Calculated properties

## Ge dangling bond (O_3≡Ge•) near the nitrided GeO$_{2}$/Ge(001) interface, 5.1 Å into the amorphous GeO2 from interface 1, total charge 0, reaction: Ge• + HF → Ge-F + H
HSE06 results
remark: one path at one site in one model; the released atom ends up bonded, not free; an end point may not be fully relaxed; the path dips below its end; not checked against measurements
formation energy of the final state from the neutral dangling bond and gas-phase HF: -0.20 eV

## SiO$_{2}$/Si$_{0.5}$Ge$_{0.5}$(001) strained to Si, Si dangling bond (backed by two Si and one Ge, a centre of the Pb family) near the interface, 0.9 Å into the Si0.5Ge0.5 from interface 1, total charge 0, reaction: Si• + HF → Si-F + H
HSE06 results
remark: one path at one site in one model; the released atom ends up bonded, not free; an end point may not be fully relaxed; the path dips below its end; not checked against measurements
formation energy of the final state from the neutral dangling bond and gas-phase HF: -0.09 eV